Calculated properties

Task: estimate the DFT-r2SCAN result for Sr4Si4C3 [P21].
Answer: modulus of rigidity (G) 15 GPa and Young's modulus of elasticity 40 GPa

Q: What does r2SCAN+rVV10 give for BiSb2As [P4mm, no. 99]?
A: The theoretical bandgap is 0.0 eV.

Task: estimate the DFT-r2SCAN result for a (-1 1 1)-oriented TaFe2Ru9Ga2Al4 surface [P-1, no. 2].
Answer: surface energy γ 2.8 J/m2

Q: What does G₀W₀@r2SCAN give for Sb3Se4 [C2/m]?
A: The hot-electron lifetime at 2 eV (G0W0) is 6.4 fs, the inelastic mean free path of electrons at 2 eV from one-shot GW is 3.4 nm, the inelastic mean free path of electrons at 5 eV from one-shot GW is 1.9 nm, the G0W0 quasiparticle lifetime of holes 2 eV below the Fermi level is 12.6 fs and the hot-hole inelastic mean free path λh at 2 eV from one-shot GW is 5.0 nm.

Q: What does r2SCAN+rVV10 give for NiW2S6 [P-3m1, no. 164]?
A: The modulus of rigidity (G) is 35 GPa and the Young's modulus of elasticity is 87 GPa.

Q: What does anisotropic Eliashberg theory in r2SCAN give for V3BN [Cmcm, no. 63] (spin-orbit: if heavy)?
A: The superconducting transition temperature from anisotropic Eliashberg theory in r2SCAN, including any correction for spin-orbit coupling is 0.8 K.

Q: What does DFT-HSE06 give for LiNbO3 (lithium metaniobate) [Pna2_1, no. 33]?
A: The magnetization M is 0.0 μB/atom.

Q: What does DFT-r2SCAN give for MgZn2O3 [Cmc21] (temperature: 300)?
A: The κL along the highest-κ direction at 300 K (r2SCAN, BTE) is 29.88 W/(m·K), the isotropic average of the lattice thermal conductivity tensor at 300 K without isotopic disorder (phonon Boltzmann equation, r2SCAN meta-GGA) is 27.82 W/(m·K), the r2SCAN BTE 4ph share of heat-carrying phonon scattering at T = 300 K is 6.8 %, the phonon mean free path at 50% cumulative lattice thermal conductivity at 300 K (BTE, r2SCAN) is 132.6 nm, the a-axis lattice thermal conductivity at 300 K (r2SCAN, phonon BTE) is 24.02 W/(m·K) and the κ_lat,b (300 K, BTE, r2SCAN) is 24.64 W/(m·K).

Q: What does r2SCAN+rVV10 give for the (100) surface of Ga2SbAs [Pmn21]?
A: The surface energy γ is 0.7 J/m2.

Q: What does Boltzmann equation in r2SCAN give for Sr3WO6 (tristrontium tungstate) [P2_1/c, no. 14] (temperature: 300)?
A: The average κL at 300 K (BTE, r2SCAN) is 1.46 W/(m·K), the minimum principal component of κph(300 K) from the BTE at the r²SCAN level is 1.35 W/(m·K), the max/min LTC anisotropy at 300 K (DFT-r2SCAN + BTE) is 1.16, the mean phonon Γ/ω (r2SCAN, 300 K) is 4.3 % and the wave-like tunneling fraction of the lattice thermal conductivity at 300 K calculated with r2SCAN is 37 %.

Task: estimate the HSE06+D3 result for W7Te6S8 [P-6].
Answer: theoretical min. direct gap 1.33 eV, bandgap calculated with spin–orbit coupling (SOC) 0.97 eV, density 8.84 g/cm³ and ΔE vs. competing phases 50 meV per atom

Q: What does r2SCAN+U+rVV10 give for Rb2WOF6 [Cm, no. 8]?
A: The incompressibility is 15 GPa.

Q: What does DFT-r2SCAN give for Sm3O3(PO4) [C2/m]?
A: The volume is 15 A^3/atom.

Q: What does r2SCAN+U give for Fe5B2N2F10 [P2_1, no. 4]?
A: The modulus of rigidity (G) is 33 GPa and the Young's modulus of elasticity is 84 GPa.

Q: What does r2SCAN with spin-orbit coupling give for LaAsTe [Pnma]?
A: The E_inv (r2SCAN, negative for inverted bands) is 0.25 eV.

Q: What does DFT-r2SCAN give for VFeRuAl [F-43m]?
A: The theoretical bandgap is 0.0 eV.

Task: estimate the r2SCAN+U result for zircon-type neodymium chromate(V) (remark: 4f levels left out).
Answer: theoretical min. direct gap 0.46 eV

Task: estimate the r2SCAN+rVV10 result for a (1 0 2)-oriented CdGa6As4Se4 surface [P-42m, no. 111].
Answer: surface energy γ 0.7 J/m2

Task: estimate the DFT-r2SCAN result for LiBa2AlS4 [P21/m].
Answer: theoretical bandgap 2.7 eV

Task: estimate the r2SCAN, for the best-conducting or the mean polarisation result for CaMgSi4 [Immm, no. 71] (remark: above a zero of ε1 at 3.16 eV that is too damped to count).
Answer: lowest plasmon energy ħω_p (highest-conductivity or averaged polarization) 15.34 eV

Q: What does DFT-r2SCAN give for a (2 1 1)-oriented ErMgHg2 surface [Fm-3m, no. 225]?
A: The work function is 3.7 eV.

Task: estimate the DFT-r2SCAN result for Hf4N [Pm-3m, no. 221].
Answer: modulus of rigidity (G) 86 GPa and Young's modulus of elasticity 218 GPa

Task: estimate the DFT-PBEsol result for Tb2MgCu6Al9 [P6/mmm, no. 191].
Answer: volume 16 A^3/atom

Q: What does r2SCAN+rVV10 give for Tl2SrSb4Si4O20 [P-31m]?
A: The density is 4.96 g/cm³, the ΔE vs. competing phases is 29 meV per atom and the cohesive energy Ec is 5.28 eV atom⁻¹.